Computed values

Within a tunnelling model on r²SCAN (VASP, relaxed, spin orbit: False), indium replacing silicon at site 4 (surrounded by 1 Ti and 4 Si) in atomic plane 2 of sample 7 of an amorphous Ti0.50Si0.50 contact on silicon is found to have a decimal logarithm of the specific contact resistivity in ohm cm² of -9.04.